W2Ge3 [I4/mmm], neutral W-site vacancy, in the germanium-rich limit, using a cell of 25 atoms
functional: SCAN
remark: doubtful: it includes the strain energy of another functional's geometry
E_form: 1.4 eV